Simulation summary

Within PBEsol, Ga substituting for As (8-fold site) in V₃As₂ (space group P4/m, no. 83) (1 of 16 replaced) is found to have a substitution energy E_sub of 1.0 eV.
Within LDA, a freestanding sheet of Sn₂ZnO₃ (space group Pmn2₁, no. 31) (2-layer slab) is found to have an ionisation energy of 5.2 eV.